Simulation summary

Crystal & Symmetry & Functional & Result & observed \\
\hline
Tl$_{2}$Te$_{3}$ (dithallium tritelluride) & Cc & rVV10 & unit-cell parameter a 12.123 Å; unit-cell parameter b 6.873 Å; c 10.452 Å; beta 122.55 deg & - \\
Au (gold) & - & PET-MAD, Reuss's bound at 300 K, on a structure that the potential relaxed and DFT didn't & K$_{0}$ 114 GPa & bulk modulus = 173.2 GPa (fcc, 293 K) \\